DFT results

Crystal  Space group  Case  Functional  Remark  Isotropic ¹⁹F hyperfine coupling constant [MHz]  Anisotropic hf coupling A_aniso of ¹⁹F (A∥ = A_iso + 2A_aniso) [MHz]  Voronoi spin population of the atom [electrons]
quartz (SiO2)  P3221, trigonal  interstitial fluorine neighboring interstitial hydrogen (F_i–H_i), charge +1, spin 1/2, about C1 symmetry, nucleus: F with 1 Si at 1.63 Å, part of the defect, 2.08 Å from the atom with the most spin  DD-PBE0 on HSE06 geometries  HSE06, which gave the structure, may spread the hole too far  255  232  0.107